tetragonal IrZr₂ (I4/mcm, No. 140), -0.5% (001) biaxial strain
functional: DFT-LDA
electronic DOS in a window of about ±0.2 eV centered on the Fermi energy: 1.087 states/eV per atom
energy difference ΔE with respect to the unstrained lattice: 0.925 meV/atom
average in-plane normal stress (+ tensile, − compressive): -1.567 GPa

Pb2HfSnSe6 (P4/mmm), at 2.5 GPa
functional: GGA-PBEsol
electronic DOS in a window of about ±0.2 eV centered on the Fermi energy: 0.357 states/eV per atom